DFT results

| Compound | Space group | Functional | Remark | Excess enthalpy over a mechanical mixture of P4/mmm Sr2NbTiO6 and P4/mmm Ca2NbTiO6 [meV per atom] |
|---|---|---|---|---|
| SrCaNbTiO6 | Pmmm | r²SCAN+rVV10 | doubtful: it includes the strain energy of another functional's geometry | 1.244 |